Computed values

transition-state theory on PBEsol run on adsorbed Ru monomer on a pseudomorphic Rh double layer on Cu(111) (remark: not checked against measurements; a lower site may have been missed; the adatom is metastable, as it's lower once it enters or rearranges the surface; the adatom is partly embedded, or the surface buckles under it; probably depends on the cell's size; functionals disagree on its spin; the added element's arrangement is assumed; the prefactor is assumed, and may be tenfold off) finished: surface-diffusion hop rate per path, lowest-barrier direction, 25 °C = 2.4e+07 s⁻¹, surface-diffusion hop rate per path, lowest-barrier direction, 100 °C = 3.7e+08 s⁻¹, surface-diffusion hop rate per path, lowest-barrier direction, 250 °C = 9e+09 s⁻¹, surface-diffusion hop rate per path, lowest-barrier direction, 400 °C = 5.6e+10 s⁻¹
transition-state theory on RPBE with r2SCAN+rVV10's prefactor run on lone Cu adatom on the Mg-alloyed Al(111) surface, with Mg in 25% of top-layer sites (remark: not checked against measurements; the added element's arrangement is assumed) finished: surface-diffusion hop rate per path, lowest-barrier direction, 25 °C = 3600 s⁻¹, surface-diffusion hop rate per path, lowest-barrier direction, 100 °C = 230000 s⁻¹, surface-diffusion hop rate per path, lowest-barrier direction, 250 °C = 2.7e+07 s⁻¹, surface-diffusion hop rate per path, lowest-barrier direction, 400 °C = 3.8e+08 s⁻¹
transition-state theory on rev-vdW-DF2 with r2SCAN+rVV10's prefactor run on one Pd atom adsorbed on a monolayer of h-BN (remark: the same calculation in r2SCAN+rVV10 missed its lab check on barriers) finished: surface-diffusion hop rate per path, lowest-barrier direction, 25 °C = 5.2e+08 s⁻¹, surface-diffusion hop rate per path, lowest-barrier direction, 100 °C = 2.5e+09 s⁻¹, surface-diffusion hop rate per path, lowest-barrier direction, 250 °C = 1.6e+10 s⁻¹, surface-diffusion hop rate per path, lowest-barrier direction, 400 °C = 4.2e+10 s⁻¹
transition-state theory on r2SCAN+rVV10 run on isolated Pt adatom on NH-terminated TiN(111) (1 ML NH on the sites of the next N layer) (remark: this method missed its lab check on barriers; a lower site may have been missed; the adatom is metastable, as it's lower once it enters or rearranges the surface; it has partly or wholly broken a bond of the surface; an idealized termination; the prefactor is assumed, and may be tenfold off) finished: surface-diffusion hop rate per path, lowest-barrier direction, 25 °C = 3.5e+10 s⁻¹, surface-diffusion hop rate per path, lowest-barrier direction, 100 °C = 1.2e+11 s⁻¹